Crystal, Space group, Method, Formation enthalpy [eV/atom]
ZrTiGeSi3, C2, SevenNet-l3i5 (machine-learned potential), -0.51